Al3NiRu (space group P3m1, #156) / DFT-HSE06 / K0 148 GPa